First-principles data

Within r²SCAN, LiSrAs (Pnma) is found to have a shear modulus of elasticity of 29.2 GPa, an E-modulus of 71.1 GPa, a Poisson coefficient of 0.22, a mass per unit volume of 4.04 g/cc, a bulk modulus B of 40.3 GPa and an elastic anisotropy index Aᵁ of 1.2.

Within r²SCAN, Zr2Se3 (C2/c) is found to have a shear modulus of elasticity of 47.7 GPa, an E-modulus of 119 GPa, a Poisson coefficient of 0.25, a mass per unit volume of 6.02 g/cc, a bulk modulus B of 79.0 GPa and an elastic anisotropy index Aᵁ of 1.2.